r2SCAN meta-GGA run on cubic thorium dodecaboride (Fm-3m), (0 0 1) slab, film 7.6 angstroms in thickness (remark: doubtful: the average over energy may be far from the value at the Fermi level itself, and can even change the other way) finished: DOS near E_F (about ±0.2 eV) = 0.379 states/eV per atom
DFT (PBEsol) run on β-niobium subnitride (P-31m), (10-10) slab, film 4.6 angstroms in thickness finished: DOS near E_F (about ±0.2 eV) = 0.705 states/eV per atom
optB86b-vdW run on In, (001) film, about 7 Å thick, with Fe for the outermost In (remark: doubtful) finished: DOS near E_F (about ±0.2 eV) = 0.861 states/eV per atom
DFT (PBE) run on rhombohedral C1 N1 Nb2 (R-3m), (11-20) slab, film 6.3 angstroms in thickness finished: DOS near E_F (about ±0.2 eV) = 0.571 states/eV per atom
DFT (PBE) run on orthorhombic N2 Ti1 W2 Zr1 (Amm2), (0 1 0) slab, film 7.0 angstroms in thickness (remark: doubtful: the cell's symmetry or starting geometry may have kept it from a lower structure) finished: DOS near E_F (about ±0.2 eV) = 1.022 states/eV per atom
DFT-LDA run on tetragonal Ge1 Ti1 Y1 (P4/nmm), (1 0 0) slab, film 6.0 angstroms in thickness finished: DOS near E_F (about ±0.2 eV) = 1.458 states/eV per atom
DFT-LDA run on hcp Ni (P63/mmc), (0001) surface, 11.9 Å film finished: DOS near E_F (about ±0.2 eV) = 1.973 states/eV per atom, spin polarization near the Fermi level = -81.31 %, highest spin moment of any atom = 0.628 μ_B
DFT (PBEsol) run on PtSeTe (P3m1), (11-20) surface, 5.9 Å film finished: DOS near E_F (about ±0.2 eV) = 0.335 states/eV per atom
r²SCAN+SOC run on orthorhombic ordered PtGe₀.₅Si₀.₅ (Pmc2₁), (0 1 0) slab, film 18.3 angstroms in thickness finished: DOS near E_F (about ±0.2 eV) = 0.364 states/eV per atom
DFT (PBEsol) run on trigonal ordered Ga₀.₂₅Al₀.₇₅As (P-3m1), (11-20) slab, film 7.5 angstroms in thickness finished: DOS near E_F (about ±0.2 eV) = 0.281 states/eV per atom
r2SCAN meta-GGA run on CaPd2Ge2 (I4/mmm), (100) surface, 4.4 Å film finished: DOS near E_F (about ±0.2 eV) = 0.697 states/eV per atom
DFT (PBEsol) run on tetragonal Ni1 Pd1 Si2 (P4mm) finished: DOS near E_F (about ±0.2 eV) = 0.284 states/eV per atom, ⟨v_F⟩ = 6.378 10⁵ m/s